First-principles data

Ba$_{2}$MgAsSb, film, in (100) orientation,, about 10 Å thick (on the ordered crystal's own axes), with Ca for the outermost Ba | vdW-DF3-opt2 | calculated smallest direct gap 0.758 eV
WMoSe$_{2}$Te$_{2}$ [Cm], 2D sheet, 2 layers | optB88-vdW | hole effective mass (harmonic mean over directions) 0.556 m0
copper platinum antimonide (CuPtSb) [F$\bar{4}$3m] | r²SCAN | ΔE$_{f}$ -0.24 eV atom⁻¹
Zr$_{5}$C$_{4}$O [C2/m], N replacing C (N$_{\mathrm{C}}$) (site 1 of 2), 1 in 12 | r²SCAN | density of states within about 0.4 eV of the Fermi energy 0.287 states/eV per atom
Fe-Co-Pd compound FeCo$_{3}$Pd$_{3}$ [Imm2], (100) slab, 6.6 Å film | HSE06 | work function φ 4.13 eV
Sc$_{3}$SiSe$_{2}$(100) [Immm], 7.6 Å film | r2SCAN+D3(BJ)-ATM+SOC | density of states within about 0.2 eV of the Fermi energy 0.495 states/eV per atom
Mg-Zr-Ir compound Mg$_{2}$ZrIr$_{3}$ [Cmmm] | r2SCAN+SOC | V/N 15.7 A^3/atom
A15 Mo$_{3}$Al [Pm$\bar{3}$n], Re replacing Mo (Re$_{\mathrm{Mo}}$), 1 in 24 | r²SCAN | density of states within about 0.4 eV of the Fermi energy 0.441 states/eV per atom
calcium palladium gallium germanide (CaPd$_{2}$GaGe) [P4/nmm], (100) slab, 8.3 Å film | HSE06 (remark: doubtful: it includes the strain energy of another functional's geometry) | E$_{surf}$ 1.01 J/m^2
AgZnGa [P3m1] | HSE03 | calculated band-gap energy 0.00 eV
Co-Ag-Cu compound Co$_{2}$Ag$_{3}$Cu$_{3}$ [R$\bar{3}$m], Ni replacing Cu (Ni$_{\mathrm{Cu}}$) (next to 6 Co and 6 Cu), 8.33% Ni | GGA-PBEsol | length of lattice vector a 2.664 Å | c 51.70 Å | ⟨d$_{NN}$⟩ (dopant site, 12-fold coordination) 2.553 Å | volume change per atom -0.296 %
BaAl2S4 [I422], (100) surface, 11.5 Å film | PBEsol+D3(BJ) | E$_{vac}$ − E$_{CBM}$ 2.76 eV
Fe-Pd-Mn-Ni compound Fe$_{2}$PdMn$_{3}$Ni$_{9}$ [Imm2] | PET-OMat-S (machine-learned potential) | G$_{VRH}$ 67.38 GPa | isotropic Young's modulus in the Voigt–Reuss–Hill (VRH) scheme 176.9 GPa | highest zone-center phonon frequency of the computed cell 291.8 1/cm | enthalpy of mixing ΔH$_{mix}$ from the Imm2 end members FeMnNi$_{3}$ and PdMnNi$_{3}$ -7.27 meV atom⁻¹ | Hill-averaged Poisson ratio 0.313 | longitudinal sound velocity v$_{l}$ (polycrystalline) 5.366 km/s
La2Pd4GaAs3 [C222] | GGA-PBEsol | density of states within about 0.4 eV of the Fermi energy 0.469 states/eV per atom
Hf-Mn-Fe compound Hf$_{3}$Mn$_{2}$Fe [P4/mmm], (110) slab, 8.8 Å film | WC | density of states within about 0.2 eV of the Fermi energy 1.014 states/eV per atom | spin polarisation near the Fermi level -57.50 % | highest spin moment of any atom 2.641 μB
indium gallium selenide (InGaSe$_{3}$) [Cc] | SOGGA (remark: doubtful: it includes the strain energy of another functional's geometry) | ΔE$_{f}$ -0.48 eV atom⁻¹
InAlGaAs$_{2}$Sb [P1] | PET-OMAD-S (machine-learned potential) | longitudinal sound velocity v$_{l}$ (polycrystalline) 4.290 km/s | transverse sound velocity v$_{t}$ of the polycrystalline aggregate 2.372 km/s | Debye temperature (elastic) 264.2 K
Co-Pt-Cu compound Co$_{2}$PtCu$_{4}$ [P1] | MACE-MPA-0 (machine-learned potential) | transverse sound velocity v$_{t}$ of the polycrystalline aggregate 2.372 km/s | Debye temperature (elastic) 343.1 K
Ba2ScPbO6 [Fm-3m], neutral H interstitial, 40-atom cell, from the pure elements | r2SCAN+SOC (remark: doubtful: it includes the strain energy of another functional's geometry) | E$_{f}$ -2.02 eV
Sn$_{12}$GeSiO$_{16}$ [P3m1], neutral Sn interstitial (Sn$_{\mathrm{i}}$), 30-atom cell | r²SCAN | maximum host-atom displacement Δr$_{max}$ 0.066 Å
Ni-In compound Ni$_{7}$In$_{3}$ [C2/m], (100) slab, 6.5 Å film | r2SCAN+rVV10 | density of states within about 0.2 eV of the Fermi energy 1.076 states/eV per atom
MoGeO$_{4}$ [I4$_{1}$md] | HSE06 (remark: doubtful: it includes the strain energy of another functional's geometry) | ΔE$_{f}$ -1.74 eV atom⁻¹
iron zinc indium nitride (Fe$_{6}$ZnInN$_{2}$) [Fm$\bar{3}$m], neutral Fe antisite on the In site (Fe$_{\mathrm{In}}$), 40-atom cell, from the pure elements | HSE06 (remark: doubtful: it includes the strain energy of another functional's geometry) | E$_{f}$ -1.33 eV
Sn$_{2}$TeS$_{6}$ [P$\bar{3}$1m] | revTPSS | calculated band-gap energy 0.96 eV
Ag2CrBr6 [R-3], sheet, 2 layers | optB88-vdW (remark: doubtful) | cleavage energy 0.36 J/m^2
strontium calcium oxide (SrCa$_{4}$O$_{5}$) [C2/m], (010) slab, 3.4 Å film | GGA-PBEsol | valence band maximum below the vacuum level 3.69 eV
Hf-Au-Al compound HfAuAl [P6$_{3}$/mmc] | r²SCAN | V/N 17.8 A^3/atom
Ag-In-Sn compound Ag$_{3}$InSn$_{2}$ [Cmcm], (010) slab, 8.5 Å film | GGA-PBEsol | calculated band-gap energy 0.00 eV
Ga$_{4}$Al$_{2}$P$_{3}$As$_{3}$ [Pm], neutral Ga antisite on the As site (Ga$_{\mathrm{As}}$) (site 2 of 3), 24-atom cell, from the pure elements | r²SCAN (remark: doubtful) | E$_{f}$ 2.06 eV
platinum palladium silver boride (PtPdAgB) [R3m], (11$\bar{2}$0) slab, 9.2 Å film | HSE06 (remark: doubtful: it includes the strain energy of another functional's geometry) | E$_{surf}$ 1.41 J/m^2
ZrTi2VN4 [R-3m], (11-20) surface, 4.5 Å film | MACE-MPA-0 (machine-learned potential) | E$_{surf}$ 2.32 J/m^2
Nb-Mo-Co compound Nb$_{5}$Mo$_{4}$Co [P4/mmm], (110) slab, 4.5 Å film | GGA-PBEsol | E$_{surf}$ 2.69 J/m^2